{"formula": "β-Si₃N₄", "case": "carbon-for-silicon substitution adjacent to a titanium-for-silicon substitution (C_{Si}–Ti_{Si}), spin-polarized, total moment 1 μB at charge state -1 and 0 μB at charge state -2, not the lowest-energy structure but a metastable one at charge state -1", "xc": "HSE06", "remark": "the spin is unsure; a lower electronic state was found; from an extrapolated curve; such barriers missed their lab check, and real ones can be far lower", "classical activation energy for hole capture at charge -2, from the CC diagram [eV]": 1.30}
{"formula": "Σ99 (771)[1-10] symmetric tilt grain boundary in fcc Cu", "case": "0 K tensile test along the boundary normal without Poisson contraction, 66-site bicrystal, smallest width 2.5 Å, boundary separation 12 Å, cutoff energy 450 eV, strain referenced to the pristine bicrystal length, tensile positive", "xc": "r²SCAN", "remark": "a lower structure of the boundary exists; a rearranged structure's, as it has already given way in part", "normal component of stress at 9% extension [GPa]": 9.1, "normal component of stress at 12% extension [GPa]": 13.3, "normal component of stress at 15% extension [GPa]": 17.0, "normal component of stress at 18% extension [GPa]": 19.8, "normal component of stress at 19.5% extension [GPa]": 20.9, "normal component of stress at 20.25% extension [GPa]": 21.3}
{"formula": "ZrHfO₄", "sg": "Pc, monoclinic", "case": "aluminum-for-hafnium substitution adjacent to a carbon-for-oxygen substitution (Al_{Hf}–C_{O}), polar orthorhombic phase, Hf and Zr in alternate (001) planes, charge +3, at a 3-fold site of O, C1 symmetry, local vibrational mode: the highest of 3", "xc": "HSE06 at r²SCAN's lattice", "remark": "its lab check passed, but had no case like this", "harmonic vibrational frequency [cm⁻¹]": 1428}
{"formula": "reaction AlH(CH₃)₂* → AlH(CH₃)* + CH₃* on Al/Rh-terminated RhAl(110) precovered with 5.9 Cl per nm²", "case": "periodic surface cell of 1.01 square nanometres", "xc": "optB88-vdW//rev-vdW-DF2", "remark": "the same calculation in rev-vdW-DF2 missed its lab check on clean surfaces' barriers; a bond is so stretched that an adsorbate may be little more than its pieces; the layer rearranges into a higher form than its reference, and a lower one may exist; it may split as it lands; no saddle, and the path may rise further", "energy of the highest point on the proposed path relative to the adsorbed reactant [eV]": 0.35}